First-principles data

## 1,3-cyclohexadiene on the Ru(10-11) surface, chd: 1,3-cyclohexadiene
rev-vdW-DF2 results
remark: some starts fell apart, so it may be short-lived
change in zero-point vibrational energy (ZPVE) upon adsorption: -0.07 eV
net Bader charge of the adsorbate: -0.47 e
change in work function due to adsorption of one adsorbate per 0.93 nm²: -1.11 eV
harmonic ν<sub>max</sub> of the adsorbate: 3023 cm-1

## CH<sub>3</sub>F on the Al-terminated (100) surface of RuAl
rev-vdW-DF2 results
change in zero-point vibrational energy (ZPVE) upon adsorption: 0.03 eV
net Bader charge of the adsorbate: -0.11 e
change in work function due to adsorption of one adsorbate per 1.07 nm²: -0.64 eV
harmonic ν<sub>max</sub> of the adsorbate: 3074 cm-1

## SiBr<sub>4</sub> on the Si-terminated (10-12) surface of TaSi<sub>2</sub>
rev-vdW-DF2 results
change in zero-point vibrational energy (ZPVE) upon adsorption: 0.02 eV
net Bader charge of the adsorbate: -0.04 e
change in work function due to adsorption of one adsorbate per 1.53 nm²: -0.12 eV
harmonic ν<sub>max</sub> of the adsorbate: 473 cm-1

## Rh(211) with adsorbed RhCl3
rev-vdW-DF2 results
remark: some starts fell apart, so it may be short-lived
change in zero-point vibrational energy (ZPVE) upon adsorption: 0.02 eV
net Bader charge of the adsorbate: -0.84 e
change in work function due to adsorption of one adsorbate per 1.07 nm²: 0.23 eV
harmonic ν<sub>max</sub> of the adsorbate: 240 cm-1

## Hdmap adsorbed on Ni/Si-terminated NiSi(111), Hdmap: 1-dimethylamino-2-propanol
rev-vdW-DF2 results
change in zero-point vibrational energy (ZPVE) upon adsorption: 0.05 eV
net Bader charge of the adsorbate: -0.03 e
change in work function due to adsorption of one adsorbate per 1.16 nm²: -1.08 eV
harmonic ν<sub>max</sub> of the adsorbate: 3673 cm-1

## Al(C<sub>2</sub>H<sub>5</sub>)<sub>2</sub>F* on Al/Ni-terminated NiAl(110)
rev-vdW-DF2 results
change in zero-point vibrational energy (ZPVE) upon adsorption: -0.01 eV
net Bader charge of the adsorbate: -0.24 e
change in work function due to adsorption of one adsorbate per 0.94 nm²: -0.07 eV
harmonic ν<sub>max</sub> of the adsorbate: 2984 cm-1

## AlH<sub>3</sub>(N(CH<sub>3</sub>)<sub>3</sub>) adsorbed on Al-terminated Al<sub>3</sub>Ti(110)
rev-vdW-DF2 results
change in zero-point vibrational energy (ZPVE) upon adsorption: 0.02 eV
net Bader charge of the adsorbate: -1.18 e
change in work function due to adsorption of one adsorbate per 1.4 nm²: -1.03 eV
harmonic ν<sub>max</sub> of the adsorbate: 3055 cm-1

## cyclo[CH2CH2CH2CH2CH2] adsorbed on Si-terminated ZrSi2(021) (axes c < a < b)
rev-vdW-DF2 results
change in zero-point vibrational energy (ZPVE) upon adsorption: 0 eV
net Bader charge of the adsorbate: -0.07 e
change in work function due to adsorption of one adsorbate per 0.92 nm²: -0.24 eV
harmonic ν<sub>max</sub> of the adsorbate: 2993 cm-1

## Co(acac)2 adsorbed on Al/Co-terminated CoAl(110), acac: acetylacetonate
rev-vdW-DF2 results
change in zero-point vibrational energy (ZPVE) upon adsorption: -0.03 eV
net Bader charge of the adsorbate: -1.86 e
change in work function due to adsorption of one adsorbate per 1.6 nm²: -0.99 eV
harmonic ν<sub>max</sub> of the adsorbate: 3034 cm-1

## CH<sub>2</sub>NH* on Hf/N-terminated HfN(100)
rev-vdW-DF2 results
change in zero-point vibrational energy (ZPVE) upon adsorption: 0 eV
net Bader charge of the adsorbate: -1.10 e
change in work function due to adsorption of one adsorbate per 1.03 nm²: 0.23 eV
harmonic ν<sub>max</sub> of the adsorbate: 3380 cm-1

## SiCl<sub>2</sub>I<sub>2</sub> on the Si-terminated (111) surface of C54-phase TiSi<sub>2</sub>
rev-vdW-DF2 results
change in zero-point vibrational energy (ZPVE) upon adsorption: 0.01 eV
net Bader charge of the adsorbate: -0.05 e
change in work function due to adsorption of one adsorbate per 1.36 nm²: -0.23 eV
harmonic ν<sub>max</sub> of the adsorbate: 561 cm-1

## adsorbed Si<sub>2</sub>H<sub>6</sub> on the silicon-terminated (210) surface of HfSi (indexed with b < c < a)
rev-vdW-DF2 results
change in zero-point vibrational energy (ZPVE) upon adsorption: 0.02 eV
net Bader charge of the adsorbate: -0.68 e
change in work function due to adsorption of one adsorbate per 1.07 nm²: 0.08 eV
harmonic ν<sub>max</sub> of the adsorbate: 2152 cm-1